r2SCAN meta-GGA predicts that the (100) orthorhombic PtSi surface [Pnma, orthorhombic] (t_film = 8.4 Å) has a workfunction of 5.0 eV. Experiment gives PtSi (Pnma) a work function of 5.4 eV (approximate mid-value of reported values).
RPBE gives the (010) LiBC5 surface [Amm2, orthorhombic] (t_film = 3.8 Å) a workfunction of 5.6 eV.
WC predicts that the (001) AgW2 surface [Fmmm, orthorhombic] (t_film = 6.9 Å) has a workfunction of 5.4 eV.
DFT-LDA gives a (110) surface slab of AgAu5 (around 8 Å thick, {210} surface in the parent cubic setting, substitutional Pd on the outermost Au sites) a workfunction of 5.1 eV.
DFT-LDA predicts that the (10-10) TaTiC2 surface [R-3m, rhombohedral] (t_film = 4.5 Å) has a workfunction of 4.2 eV.
PBE+D3(BJ) gives an ultrathin sheet of HfTe2 [P-3m1, trigonal] (3L) a workfunction of 4.8 eV.
DFT (PBE) gives a (10-10) surface slab of CuSn (thickness ≈ 11 Å) a workfunction of 4.0 eV.
DFT (PBE) gives the (010) Ni3Te2 surface [P21/m, monoclinic] (t_film = 5.7 Å) a workfunction of 4.6 eV.
DFT (PBEsol) predicts that the (100) ε-SnAg3 surface (t_film = 4.8 Å) has a workfunction of 4.4 eV.
DFT (PBEsol) predicts that the (11-20) surface of TaSiC2 [R3m] (8.0 Å film) has a workfunction of 4.2 eV.
DFT (PBE) gives the (001) Ti3CN2 surface [Immm, orthorhombic] (t_film = 4.5 Å) a workfunction of 3.1 eV.
DFT-LDA predicts that a (10-10)-oriented surface of nickeline (NiAs) (t_film = 6.3 Å) has a workfunction of 5.2 eV.
WC predicts that the (100) surface of PtPdGeSi [Pmn21] (3.6 Å film) has a workfunction of 4.8 eV.
DFT (PBEsol) predicts that a (110) film of AlCu (about 14 Å thick, with Sn for the outermost Al) has a workfunction of 4.0 eV.
DFT (PBE) gives a substitutional chlorine impurity at the selenium site (site 1 of 4) in a sheet of Sb3GaSe4Te2 (substitution level 1/8) (remark: doubtful: the run may have ended in a false, metastable or unconverged electronic or spin state) a workfunction of 4.3 eV.
DFT (PBE) gives a (101)-oriented surface of tetrataenite (FeNi) (t_film = 8.2 Å) a workfunction of 4.9 eV.